DFT (PBEsol) gives MgZn5STe5 (space group P3m1) (in the CdZn5STe5 lattice) a Hill shear modulus of 19.97 GPa, an E_VRH of 52.64 GPa, an elastic stiffness constant C11 of 75.91 GPa, an elastic stiffness constant C12 of 35.63 GPa and an elastic stiffness constant C13 of 28.64 GPa. SevenNet-l3i5 (machine-learned potential) gives kappa-Co3AlC a volume per atom of 10.3 Å^3/atom. r2SCAN meta-GGA gives RuPdNi2Si4 (space group Pm) (remark: doubtful: it includes the strain energy of another functional's geometry) a formation energy from the elements of -0.52 eV per atom. DFT (PBEsol) gives AsTe (space group Fm-3m) (+1.6% axial strain in the [111] direction) a total energy per atom referenced to zero strain of 0.418 meV/atom and a tension-positive uniaxial stress of 0.519 GPa.